Calculations on Ag6 Mg1 Y1 [C2/m, monoclinic] with DFT-HSE06 yield a density of states within about 0.4 eV of the Fermi energy of 0.327 states/eV per atom.